Calculated properties

Within rev-vdW-DF2, the loss of one H atom from adsorbed Si₂H₆ to the Ru(101̄5) surface, leaving SiH₃SiH₂* and H*, at an oxygen precoverage of 8.9 atoms per nm² (supercell area of 1.35 nm²) (remark: this method missed its lab check on clean surfaces' barriers; the search may have missed a lower arrangement of the layer; the barrier may be too low, as DFT didn't follow the whole path) is found to have an E_TS relative to the gas-phase reactant of -1.09 eV.
Within DD-PBE0 on HSE06 geometries, the La_Al–C_Al complex in α-aluminum(III) oxide (R3̄c, No. 167) (charge -2, spin 1/2, about C1 symmetry, nucleus: O with 4 Al at 1.84 to 1.99 Å, 2.37 Å from the atom with the most spin) is found to have a ¹⁷O hyperfine coupling (A_xx + A_yy + A_zz)/3 of -25.0 MHz, a ¹⁷O anisotropic hfi parameter (A∥ − a)/2 of -6.04 MHz, an eQV_zz/h at the ¹⁷O nucleus of 2.62 MHz and an atomic spin population (Voronoi partitioning) of 0.036 electrons.
Tiᵢ in 4H-carborundum (4H polytype, charge +2, 2 unpaired electrons, no free-carrier scattering, direction-averaged) was studied in HSE06 (partly with r2SCAN force constants) + T-matrix and Boltzmann transport (remark: the same calculation in r2SCAN missed its lab check on dopants that give free carriers; the defect's scattering is probably a little low; leaves out scattering by the defect's spin or reorientation; from a small supercell, whose images affect the defect strongly), where its critical defect concentration for a 10% drop in κ_L at 300 K equals 6.1e+18 cm⁻³ and its critical defect concentration for a 50% drop in κ_L at 300 K equals 9.5e+19 cm⁻³.
gaseous GaMe2(NEt2) (name: (diethylamido)dimethylgallium) was studied in G0W0@ωB97X-D3(BJ)//ωB97X-D3(BJ) (remark: not checked against measurements), where its binding energy of the occupied level numbered 2 from the HOMO, degenerate sets counted once equals 9.9 eV, its binding energy of the occupied level numbered 3 from the HOMO, degenerate sets counted once equals 10.4 eV, its binding energy of the occupied level numbered 4 from the HOMO, degenerate sets counted once equals 12.1 eV, its binding energy of the occupied level numbered 5 from the HOMO, degenerate sets counted once equals 12.4 eV, its binding energy of the occupied level numbered 6 from the HOMO, degenerate sets counted once equals 12.9 eV and its binding energy of the occupied level numbered 7 from the HOMO, degenerate sets counted once equals 13.7 eV.
Cr_Al in aluminium nitride (S = 5/2 center, net charge -2, symmetry ~C3v) was studied in r2SCAN on HSE06 geometries, where its sum of Al atomic spin populations equals 0.39 electrons, its sum of Cr atomic spin populations equals 4.14 electrons and its sum of N atomic spin populations equals 0.48 electrons.
Within r2SCAN+rVV10, the reaction BH2* → BH* + H* (decomposition of an adsorbed fragment; the group's H moves to a surface Ge atom that is two bonds from its site, and its B atom bonds to a surface Ge atom that is bonded to its site) at the two atoms of one dimer (Ge-BH2 and Ge-H) on otherwise clean Ge(001)-2×1, strained by −3.0% in its plane (2.41 nm² cell) (remark: not checked against measurements; the surface rearranged as it relaxed) is found to have a reaction energy to the product at the most stable site found of -0.30 eV.
Within binary-encounter-Bethe (BEB) theory on G0W0 levels//ωB97X-D3(BJ), gaseous CH3CCl3 (name: 1,1,1-trichloroethane) (remark: not checked against measurements) is found to have an electron collisional ionisation rate coefficient in a Maxwellian plasma with kT_e = 2 eV of 2.4e-16 m³/s, an electron collisional ionisation rate coefficient in a Maxwellian plasma with kT_e = 3 eV of 2.4e-15 m³/s, an electron collisional ionisation rate coefficient in a Maxwellian plasma with kT_e = 5 eV of 1.8e-14 m³/s and an electron collisional ionisation rate coefficient in a Maxwellian plasma with kT_e = 10 eV of 1e-13 m³/s.
The etch step (*N)SiF3 + COF2(g) → *N(COF) + SiF4(g) (COF2 breaking the last Si-N back bond; once the site has reacted with 2 HF) on β-Si₃N₄(0001) with 6.0 × 10¹⁴ F/cm² and 6.0 × 10¹⁴ NH/cm² (cell area 1.50 nm²) was studied in r2SCAN+rVV10, where its zero-point contribution to the activation barrier measured from the adsorbed reactant equals -0.04 eV, its zero-point vibrational energy (ZPVE) contribution to the transition state energy relative to isolated reactants equals -0.02 eV, its vibrational zero-point correction to ΔE_ads of the unreacted molecule equals 0.02 eV and its ΔZPE of reaction (isolated reactants to isolated products) equals 0.00 eV.
the loss of one F atom from adsorbed IrF₆ to the Ir(211) surface, leaving IrF₅* and F*, at a silicon precoverage of 3.7 atoms per nm² (supercell area of 1.09 nm²) was studied in harmonic transition-state theory on r2SCAN+rVV10//rev-vdW-DF2 (remark: the same calculation in rev-vdW-DF2 missed its lab check on clean surfaces' barriers; may be too fast, as any rise to the separated fragments isn't counted; further bonds break past the saddle), where its log10 γ at 300 °C, γ = reaction probability per gas-surface collision equals 0.0.
The band of the Si-Ge stretch of GeH3 bonded to Si (mixed with the motion of the slab's own bonds; 2 modes per cell) at the reacting site after the step Ge2H6(g) → GeH3* + GeH3* (at the two atoms of one dimer (bare Si and bare Si)) on otherwise H-saturated 2×1 Si₀.₅Ge₀.₅(001) surface (2.5 nm² surface cell) was studied in PBEsol (remark: the product may have lower forms), where its ⟨d⟩ of the stretching bonds equals 2.374 Å.
Within r2SCAN on HSE06 geometries, the Zr_Y–Zr_Y complex in cubic yttrium sesquioxide (charge -1, spin 1/2, on the Y site with 6 O at a mean 2.28 Å and the Y site with 6 O at a mean 2.28 Å, about C1 symmetry, nucleus: O with 1 Zr at 2.16 Å and 3 Y at 2.25 to 2.32 Å, 2.16 Å from the atom with the most spin) (remark: in a test radical the isotropic part was over 25% off the all-electron value) is found to have a ¹⁷O hyperfine coupling (A_xx + A_yy + A_zz)/3 of -9.96 MHz and a ¹⁷O anisotropic hfi parameter (A∥ − a)/2 of -3.85 MHz.
Within r2SCAN, silicon- and titanium-codoped HfO₂, space group Pbcn (No. 60), cation-site fractions 6.25% Si and 6.25% Ti (unstressed, disorder represented by a single Hf₂₈Si₂Ti₂O₆₄ quasirandom cell) (remark: not checked against measurements) is found to have a smallest pseudocubic lattice constant of 4.851 Å, a length of the middle pseudocubic axis of 5.143 Å and a longest edge of the pseudocubic cell of 5.649 Å.
Within RPBE + harmonic transition-state theory on rescaled rev-vdW-DF2 geometries and vibrations, S out-diffusion at the Al-terminated γ-TiAl(110) surface (indices of the four-atom cell, 1.5 S atoms/nm², from its most stable site up to 2.15 Å deep to that on the surface) (remark: not checked against measurements; metastable, as a structure with a displaced host atom lies lower; the saddle leads to a state with a displaced host atom) is found to have a decadic logarithm of the 200 °C rate coefficient in s⁻¹ of 5.4, a decadic logarithm of the 300 °C rate coefficient in s⁻¹ of 6.8 and a decadic logarithm of the 400 °C rate coefficient in s⁻¹ of 7.7.
Within r2SCAN+rVV10, the reaction La-O + CH3OH → La-OCH3 + H-O of one molecule with one La-O bond in a-La₂Si₂O₇ (for one 2.74 Å bond chosen as representative, with 7 O around the La under attack and 4 La around the leaving O, at 94°, 105° and 133° to the bond) (remark: not checked against measurements; a learned potential made the glass; other bonds change too; the search is unsure in glasses with a metal) is found to have a pre-reactive complex energy relative to the separated reactants (free molecule and empty glass) of 1.42 eV.
The reaction C2H5* → H* + C2H4(g) (β-hydride elimination; the group's β H atom goes to a surface Sb atom that is three or more bonds from its site) at two bonded surface atoms (In-C2H5 and bare Sb) on InSb (110) surface, otherwise clean (1.80 nm² supercell) was studied in RPBE//r2SCAN+rVV10 (remark: not checked against measurements), where its E_des of the gaseous product equals -0.36 eV.
The reaction MnBr* + Cl* → Mn vacancy + MnClBr(g) at a top Mn atom (originally bonded to 5 Cl) on (101̄4) surface of MnCl₂ (1.58 nm² supercell) was studied in ωB97M-V//r2SCAN+rVV10 (remark: not checked against measurements), where its etch product desorption energy equals 3.09 eV.
the gas-phase addition CrO2Cl2 + NH3 → CrO(NH2)(OH)Cl2 was studied in ωB97X-D3(BJ) (remark: spin-contaminated; hybrids probably favor this open-shell state too much), where its reaction entropy change ΔS at 298 K and a pressure of 1 bar equals -129.0 J/(mol K) and its ΔZPE_rxn equals 0.8 kJ/mol.
The reaction Si-O + H2O → Si-OH + H-O of one molecule with one Si-O bond in a-TiSi₂O₆ (at one 1.64 Å bond picked for a low product, with the attacked Si bonded to 4 O, and the leaving O to 1 Si and 1 Ti at an angle of 140° to the bond, at the transition state) was studied in r2SCAN+rVV10 (remark: a learned potential made the glass), where its Bader charge on the attacked Si atom equals 3.24 e, its Bader charge q(O) of the leaving atom equals -1.10 e, its Bader charge on the O atom of the molecule equals -1.43 e and its atoms-in-molecules (AIM) net charge of the transferred hydrogen equals 0.70 e.
Within harmonic transition-state theory on optB88-vdW//rev-vdW-DF2, the reaction Al(CH3)3* → Al(CH3)2* + CH3* on Al-terminated Al3Ti(110) precovered with 17.1 Al per nm² (1.4 nm² cell) (remark: the same calculation in rev-vdW-DF2 missed its lab check on clean surfaces' barriers; the surface itself rearranges) is found to have a decadic logarithm of the forward rate coefficient in s⁻¹ at 200 °C of 12.0, a decadic logarithm of the forward rate coefficient in s⁻¹ at 300 °C of 12.2, a decadic logarithm of the forward rate coefficient in s⁻¹ at 400 °C of 12.4, a base-10 logarithm of the per-site reverse rate constant in s⁻¹ at 300 °C and unit coverages of 11.5 and a log10 γ at 300 °C, γ = reaction probability per gas-surface collision of 0.0.
Within r2SCAN, Bi diffusion by exchange with a vacancy in hafnium diboride (P6/mmm, No. 191) (Hf-site substitutional–vacancy pair, vacancy also on the Hf site) (remark: this method missed its lab check; may not be converged with the cell's size; an upper bound) is found to have an activation energy of diffusion at a fixed vacancy concentration of 5.32 eV.
Within r2SCAN with HSE06 band edges, Ce_Al in Al₇BN₈ (Cm, No. 8) (ordered compound, not a random alloy, Wyckoff site 4b, 4 × N at d_avg = 1.90 Å) (remark: the carriers may be the host's own; a charge may not be stable; not checked against measurements) is found to have a lowest stable charge state of -2 e.
Within RPBE on rescaled r2SCAN geometries, Cᵢ in ruthenia (P4₂/mnm, No. 136) (CH₄ and H₂ partial pressures of 1 bar each, compound formation neglected) (remark: not checked against measurements; run without spin, though r2SCAN would give the crystal moments) is found to have a base-10 logarithm of the solid solubility of carbon at 100 °C in atoms per matrix atom of -46.2, a base-10 logarithm of the solid solubility of carbon at 400 °C in atoms per matrix atom of -23.4 and a base-10 logarithm of the solid solubility of carbon at 800 °C in atoms per matrix atom of -12.6.
Within r2SCAN ΔSCF on HSE06 geometries, an O atom (bonded to 1 Si at 1.58 Å and 1 Ga at 1.79 Å with an angle of 124°; 4.6 Å from the defect's centre; 0.6 Å into the amorphous SiO2 from the interface) at an O vacancy (charge 0; 1.4 Å into the amorphous SiO2 from the interface) in a stack of (11̄00) GaN capped with SiO₂ (remark: atoms' shifts narrowly missed their lab check; one small model of the interface) is found to have an O 1s chemical shift relative to the same atom in the absence of the defect of -0.07 eV.
A Hf atom (bonded to 4 Cl, and to 2 O of the surface) of intact adsorbed HfCl4 on adsorbate-free wurtzite-type ZnO(101̄0) (at a coverage of 0.75/nm²) was studied in r2SCAN ΔSCF on r2SCAN+rVV10 geometries (remark: not checked against measurements; less sure, as electrons probably drifted into a level that the hole pulls down; less sure for a transition metal in a compound), where its Hf 4f7/2 binding energy shift relative to Hf bonded to 4 Cl in gas-phase HfCl₄ equals -1.57 eV and its final-state component ΔE_final of the Hf 4f7/2 shift from Hf bonded to 4 Cl in HfCl₄ gas equals -1.45 eV.